DFT results

crystal, space group, system, functional, result
ScGaCu2O4, P-3m1, 1 + 1 superlattice, GGA-PBEsol, shear modulus (Hill average) 50.15 GPa; Young's modulus (Hill average) 135.7 GPa; highest zone-centre vibration of the computed cell 743.8 cm⁻¹; Poisson's ratio (Hill average) 0.353; longitudinal speed of sound in a polycrystal 6.401 km/s; transverse speed of sound in a polycrystal 3.052 km/s
tetragonal B2CTe, I-42d, -, GGA-PBEsol, shear modulus (Hill average) 143.4 GPa; Young's modulus (Hill average) 337.3 GPa; elastic constant C11 342.9 GPa; elastic constant C12 61.45 GPa; elastic constant C13 109.8 GPa; elastic constant C33 314.2 GPa